{"formula": "C6H16AuBF4N4", "sg": "C2/c", "xc": "r2SCAN+rVV10", "electron density of states mass [m_e]": 4.6, "effective density of conduction states at 300 K [per cm³]": 2.4e+20, "distance to the next conduction band [eV]": 1.68, "hole mass [m_e]": 0.76, "hole density of states mass [m_e]": 4.4, "effective density of valence states at 300 K [per cm³]": 2.4e+20}
{"formula": "TcSO6F", "sg": "P2_1/c, No. 14", "xc": "r2SCAN+rVV10", "mean electron mass [electron masses]": 16.00}